monoclinic HfO2, Sc on the Hf site adjacent to C on the O site (Sc_Hf–C_O), charge +1, spin 1, on the O site with 3 Hf at a mean 2.08 Å, about C1 symmetry, nucleus: O with 3 Hf at 2.05 to 2.12 Å, 2.74 Å from the atom with the most spin | PBEsol on HSE06 geometries (remark: the ground state is unsure; the sign means little, as η is near 1) | quadrupolar coupling constant χ of oxygen-17 0.44 MHz